Formula & System & Functional & Remark & Initial-state O 1s binding-energy shift (relative to its element's mean in the defect-free film) [eV] & Initial-state O 1s binding-energy shift (relative to the same atom without the defect) [eV] \\
\hline
amorphous InGaZnO4 (cooled at 3 K/ps) & O atom (bonded to 1 In, 1 Ga and 1 Zn; 2.95 Å from the defect) at interstitial H (charge -1; as H on metal; nearest metals Zn at 1.5 Å, Ga at 2.5 Å, Ga at 2.7 Å, In at 2.9 Å and Ga at 3.0 Å) & r²SCAN & not checked against measurements; a learned potential made the glass; usually not the lowest form at this charge; includes a lasting rearrangement of the glass; without the cell's charged background, about 0.2 eV higher per unit of positive charge; with the core hole its sign may differ & -0.18 & 0.05 \\